Sr2PtHg (R3m) | PBEsol (remark: without LO-TO splitting) | highest-frequency Γ mode without LO–TO splitting: 138 1/cm